When a C atom (bonded to 3 H and C) of intact adsorbed Si(nPr)(OMe)3 on dehydrated a-SiO<sub>2</sub> (strained, exposed Si sites, 1.4 free OH nm⁻²) (surface coverage 0.69 nm⁻²) is calculated with r²SCAN ΔSCF on r²SCAN+rVV10 geometries (remark: not checked against measurements; one small patch, and a learned potential made the glass; the surface is metastable, as it has a lower form), the core-level C 1s binding-energy shift (relative to C bonded to 3 H and C in gaseous Si(nPr)(OMe)3) is 0.58 eV, the initial-state part of the C 1s shift (relative to C bonded to 3 H and C in gaseous Si(nPr)(OMe)3) is 1.13 eV and the final-state (screening) part of the C 1s shift (relative to C bonded to 3 H and C in gaseous Si(nPr)(OMe)3) is -0.55 eV. We ran r²SCAN ΔSCF on r²SCAN+rVV10 geometries on a C atom (in C2H6N; bonded to 3 H and N; one of 2 alike) of reacted Sn(NMe2)4 (split into C6H18N3Sn (on Ru) and C2H6N (on Ru)) on Ru(0001)-p(2×2)-O (θ = 1/4, hcp sites) (surface coverage 0.99 nm⁻²) (remark: not checked against measurements; other products may be lower) and found that its ΔBE(C 1s) relative to C bound to 3 H and N in TDMASn vapor after adding the pre-adsorption work function φ is -1.03 eV, its initial-state term of the C 1s BE shift against C bonded to 3 H and N in tetrakis(dimethylamido)tin(IV) vapour, after addition of the work function of the surface without the adsorbate is 1.33 eV and its final-state (screening) part of the C 1s shift (relative to C bonded to 3 H and N in gaseous Sn(NMe2)4, after adding the adsorbate-free surface's work function) is -2.36 eV.